RPBE//rev-vdW-DF2 run on reaction Ni(Me-amd)* → Ni* + Me-amd* on Ni/Si-terminated NiSi(010) (axes b < a < c), Me-amd: N,N'-dimethylacetamidinate (remark: this method puts whole depositions too far uphill) finished: reaction energy (each species adsorbed separately) = -0.30 eV
DD-r2SCAN run on wurtzite ZnO in P63mc, S on O's site next to a vacancy of Zn, in its lowest form at each charge (remark: not checked against measurements) finished: lowest principal value of the elastic dipole (positive if it expands the crystal) (charge -2, Fermi level at the valence band top) = 6.0 eV, middle principal value of the elastic dipole (positive if it expands the crystal) (charge -2, Fermi level at the valence band top) = 7.2 eV, highest principal value of the elastic dipole (positive if it expands the crystal) (charge -2, Fermi level at the valence band top) = 7.9 eV
transition-state theory on r2SCAN+rVV10 run on a single Sb adatom on Ir(111) (remark: this method missed its lab check on barriers) finished: rate per path of hopping in the easiest direction (25 °C) = 5.7e+06 s⁻¹, rate per path of hopping in the easiest direction (100 °C) = 7.6e+07 s⁻¹, rate per path of hopping in the easiest direction (250 °C) = 1.4e+09 s⁻¹, rate per path of hopping in the easiest direction (400 °C) = 7.4e+09 s⁻¹
HSE06 run on InGaZnO4 in P2/m, Li on Zn's site next to Sn on In's site, with its cations ordered, on the In site with 6 O neighbours at a mean 2.19 Å, net spin 2 μB at charge +2 and 1 μB at charge +1 (remark: the pair isn't bound at some charges; one charge would lose its carrier to a band; such values missed their lab check) finished: effective phonon energy (charge +2, along the +2/+1 configuration coordinate) = 27 meV, relaxation energy (charge +1, from the geometry of charge +2) = 1.17 eV, Huang Rhys factor (charge +1, from the geometry of charge +2) = 31, effective phonon energy (charge +1, along the +2/+1 configuration coordinate) = 33 meV, emission width at 0 K (electron capture at charge +2) = 0.52 eV
r2SCAN run on AlMo3 in No. 223, Cu diffusing by the vacancy mechanism, substitutional on the Mo site, paired with V_Mo (remark: not checked against measurements) finished: solute-vacancy binding energy (positive if they attract) = 0.73 eV
HISS run on an O vacancy with added S near the interface of amorphous HfO2 on amorphous InGaZnO4, 0.0 Å into the amorphous HfO2 from interface 1 (remark: one site in one model; includes a wider rearrangement of the stack; a lower structure may be missing; the defect moves or rebonds away from this site; not checked against measurements) finished: binding energy (positive if bound) relative to a free S atom (Fermi level at the VBM of amorphous InGaZnO4) = 13.69 eV, binding energy (positive if bound) relative to a free S atom (Fermi level at mid-gap of amorphous InGaZnO4) = 6.59 eV
B3LYP-D4/C-PCM with no outer waters run on aqueous [Hf(C6H5O3)(OH)3(H2O)], distorted octahedral, singlet, ligand bound by 1 carbonyl O and 1 phenolic O; ligand, in any protonation state: maltolate finished: O-H bond length of the most positive H = 0.971 Å, zero-point energy = 425.0 kJ/mol, coordination number of Hf = 6
DLPNO-CCSD(T)/CBS//B3LYP-D4 plus ωB97M-V/SMD solvation run on Si–Si bond cleavage in the silicon cluster model SiF3-SiH3 by HF2⁻ in the presence of NH4⁺ in aqueous solution, microsolvated by 3 additional H2O, c(preassociated etchant) = 1 mol/L, associative path (remark: this method missed its lab check) finished: Gibbs energy of the first transition state relative to the separated reactants (Si-F forms and H transfer, 25 °C) = 27.1 kJ/mol, Gibbs energy of the first intermediate relative to the separated reactants (adduct, 25 °C) = -4.1 kJ/mol, Gibbs energy of the second transition state relative to the separated reactants (Si-F forms and H transfer, 25 °C) = 24.0 kJ/mol, Gibbs energy of the second intermediate relative to the separated reactants (adduct, 25 °C) = 11.5 kJ/mol, Gibbs energy of the third transition state relative to the separated reactants (Si-Si breaks and H transfer, 25 °C) = 62.5 kJ/mol, Gibbs energy of the product complex relative to the separated reactants (25 °C) = -151.4 kJ/mol